Simulation summary

HfO₂ (hafnium oxide) (#29), nearest-neighbor V_O–Y_Hf pair, charge +2, spin 1/2, on the O site with 3 Hf at a mean 2.10 Å, about C1 symmetry, nucleus: O with 2 Hf at 2.11 to 2.13 Å, 1 O at 2.30 Å and 1 Y at 2.34 Å, with the most spin by HSE06 (remark: the electron may be partly the host's own) => principal ¹⁷O hyperfine value (smallest in size) 34.4 MHz, principal ¹⁷O hyperfine value (middle in size) 35.8 MHz, principal ¹⁷O hyperfine value (largest in size) -240 MHz, core-polarization part of the isotropic ¹⁷O hyperfine coupling 78.5 MHz
cubic yttrium oxide (#206), nearest-neighbor Hᵢ–Hᵢ pair, charge +1, spin 1/2, about C1 symmetry, nucleus: O with 4 Y at 2.26 to 2.33 Å and 1 H at 2.33 Å, 2.33 Å from the atom with the most spin by HSE06 (remark: this charge is never the stable one) => principal ¹⁷O hyperfine value (smallest in size) -8.49 MHz, principal ¹⁷O hyperfine value (middle in size) -8.67 MHz, principal ¹⁷O hyperfine value (largest in size) -58.0 MHz, core-polarization part of the isotropic ¹⁷O hyperfine coupling 14.0 MHz
MgO (magnesium oxide), nearest-neighbor Sc_Mg–Ga_Mg pair, charge +1, spin 1/2, about C2v symmetry, nucleus: O with 1 Ga at 2.02 Å and 5 Mg at 2.11 to 2.15 Å, 2.02 Å from the atom with the most spin, mean of 2 alike by HSE06 (remark: this charge is never the stable one) => principal ¹⁷O hyperfine value (smallest in size) -78.8 MHz, principal ¹⁷O hyperfine value (middle in size) -78.8 MHz, principal ¹⁷O hyperfine value (largest in size) -105 MHz, core-polarization part of the isotropic ¹⁷O hyperfine coupling 5.37 MHz
corundum (alumina), nearest-neighbor Hᵢ–Zr_Al pair, charge +1, spin 1/2, about C1 symmetry, nucleus: O with 4 Al at 1.88 to 2.00 Å and 1 H at 2.12 Å, 2.12 Å from the atom with the most spin by HSE06 (remark: this charge is never the stable one) => principal ¹⁷O hyperfine value (smallest in size) -11.9 MHz, principal ¹⁷O hyperfine value (middle in size) -12.0 MHz, principal ¹⁷O hyperfine value (largest in size) -30.5 MHz, core-polarization part of the isotropic ¹⁷O hyperfine coupling 4.56 MHz
hexagonal lanthanum oxide, nearest-neighbor V_La–N_O pair, charge -3, spin 1/2, on the O site with 6 La at a mean 2.73 Å, about C1 symmetry, nucleus: O with 4 La at 2.36 to 2.40 Å, 3.0 Å from the atom with the most spin by HSE06 => principal ¹⁷O hyperfine value (smallest in size) 0.56 MHz, principal ¹⁷O hyperfine value (middle in size) 0.91 MHz, principal ¹⁷O hyperfine value (largest in size) -1.92 MHz, core-polarization part of the isotropic ¹⁷O hyperfine coupling 0.45 MHz
low quartz (silica), Te_O center, charge +1, spin 1/2, about C1 symmetry, nucleus: O with 2 Si at 1.59 to 1.63 Å, 3.19 Å from the atom with the most spin by HSE06 => principal ¹⁷O hyperfine value (smallest in size) 1.43 MHz, principal ¹⁷O hyperfine value (middle in size) 1.66 MHz, principal ¹⁷O hyperfine value (largest in size) -6.19 MHz, core-polarization part of the isotropic ¹⁷O hyperfine coupling 1.90 MHz
monoclinic ZrO2 (P21/c), vanadium (V, which isn't a vacancy) on Zr's site, charge -1, spin 1, about C1 symmetry, nucleus: O with 2 Zr at 2.03 to 2.05 Å and 1 V at 2.05 Å, 2.05 Å from the atom with the most spin by HSE06 => principal ¹⁷O hyperfine value (smallest in size) 0.65 MHz, principal ¹⁷O hyperfine value (middle in size) -1.19 MHz, principal ¹⁷O hyperfine value (largest in size) 2.80 MHz, core-polarization part of the isotropic ¹⁷O hyperfine coupling -0.45 MHz
HfZrO₄ (HZO) (#7), nearest-neighbor Y_Zr–Ti_Hf pair, polar orthorhombic phase, Hf and Zr in alternate (001) planes, charge 0, spin 1/2, about C1 symmetry, nucleus: O with 2 Hf at 2.02 to 2.19 Å and 1 Zr at 2.16 Å, 4.96 Å from the atom with the most spin by HSE06 (remark: a lower, rearranged state exists) => principal ¹⁷O hyperfine value (smallest in size) -0.19 MHz, principal ¹⁷O hyperfine value (middle in size) -0.24 MHz, principal ¹⁷O hyperfine value (largest in size) -12.2 MHz, core-polarization part of the isotropic ¹⁷O hyperfine coupling 3.25 MHz
zircon (ZrSiO₄), nearest-neighbor Al_Si–Al_Si pair, charge -1, spin 1/2, about Cs symmetry, nucleus: O with 1 Al at 1.73 Å and 2 Zr at 2.05 to 2.20 Å, 2.78 Å from the atom with the most spin, mean of 2 alike by HSE06 (remark: this charge is never the stable one) => principal ¹⁷O hyperfine value (smallest in size) 1.64 MHz, principal ¹⁷O hyperfine value (middle in size) 1.91 MHz, principal ¹⁷O hyperfine value (largest in size) -16.5 MHz, core-polarization part of the isotropic ¹⁷O hyperfine coupling 4.96 MHz
rutile germanium dioxide, Tc_Ge center, charge +1, spin 1, about C2h symmetry, nucleus: O with 1 Tc at 1.91 Å and 2 Ge at 1.91 Å, 1.91 Å from the atom with the most spin, mean of 2 alike by HSE06 (remark: the ground state is unsure) => principal ¹⁷O hyperfine value (smallest in size) -1.61 MHz, principal ¹⁷O hyperfine value (middle in size) 3.09 MHz, principal ¹⁷O hyperfine value (largest in size) 9.03 MHz, core-polarization part of the isotropic ¹⁷O hyperfine coupling -1.16 MHz
rutile titanium dioxide, Re_Ti center, charge 0, spin 3/2, about D2h symmetry, nucleus: O with 2 Ti at 1.95 Å and 1 Re at 2.00 Å, 2.0 Å from the atom with the most spin, mean of 2 alike by HSE06 => principal ¹⁷O hyperfine value (smallest in size) 1.19 MHz, principal ¹⁷O hyperfine value (middle in size) 1.27 MHz, principal ¹⁷O hyperfine value (largest in size) 5.19 MHz, core-polarization part of the isotropic ¹⁷O hyperfine coupling 1.09 MHz
beta-Ga2O3 (C2/m), Mg on Ga's site next to Si on Ga's site, charge +1, spin 1/2, on the Ga site with 4 O at a mean 1.84 Å and the Ga site with 6 O at a mean 2.00 Å, about C1 symmetry, nucleus: O with 3 Ga at 1.85 to 1.94 Å, 2.72 Å from the atom with the most spin by HSE06 => principal ¹⁷O hyperfine value (smallest in size) -0.54 MHz, principal ¹⁷O hyperfine value (middle in size) -0.82 MHz, principal ¹⁷O hyperfine value (largest in size) -24.9 MHz, core-polarization part of the isotropic ¹⁷O hyperfine coupling 6.47 MHz